tetragonal W4Ni (space group I4/m) / DFT (PBEsol) (remark: doubtful: the average over energy may be far from the value at the Fermi level itself, and can even change the other way) / average DOS within approximately ±0.2 eV of the Fermi level: 0.944 states/eV per atom
monoclinic Hg2Cu2S3Te (space group Cm) / PBEsol+D3 / average DOS within approximately ±0.2 eV of the Fermi level: 0.542 states/eV per atom
Hf2NbB6 (space group P6/mmm) / DFT (PBEsol) / average DOS within approximately ±0.2 eV of the Fermi level: 0.203 states/eV per atom / shear modulus (VRH average): 234.8 GPa / Hill-averaged Young's modulus: 549.4 GPa / single-crystal elastic constant C11: 608.7 GPa / single-crystal elastic constant C12: 88.10 GPa / single-crystal elastic constant C13: 164.7 GPa
V5Al4 (space group I4/mmm), -1% biaxial strain in the (110) plane / DFT (PBEsol) / average DOS within approximately ±0.2 eV of the Fermi level: 0.585 states/eV per atom / ΔE vs. the undeformed cell: 2.540 meV atom⁻¹ / mean biaxial stress (tension positive): -2.902 GPa